DFT results

* La4Au3Zn (Pmm2): r²SCAN total spin moment M_spin with spin–orbit coupling (SOC) 0.14 μB per formula unit